Calculated properties

1. reaction Si2H6* → 2 SiH3* on Si-terminated CoSi2(111) precovered with 3.6 CO per nm², simulation cell of 1.12 nm² in the surface plane: r2SCAN+rVV10//rev-vdW-DF2 (remark: the same calculation in rev-vdW-DF2 missed its lab check on clean surfaces' barriers) E$_{TS}$ − E$_{IS}$, with the adsorbed reactant as initial state 1.19 eV, reverse activation barrier from the separately adsorbed products 2.38 eV, TS energy vs. gas-phase reactant 0.81 eV, change in apparent activation energy relative to the clean surface, both measured from the gas phase 0.42 eV